Formula  Theory  Remark  Shortest adsorbate-surface Rh-Rh bond length [Å]  Shortest adsorbate-to-substrate C–Rh bond distance [Å]  Longest C-C bond length in the adsorbate [Å]  Rh-C bond length of the adsorbed species [Å]
Rh(cyclo[CH2CHCHCHCHCH])(MeCp) adsorbed on Rh(211)  rev-vdW-DF2  a bond is so stretched that an adsorbate may be little more than its pieces  2.57  2.14  1.53  2.10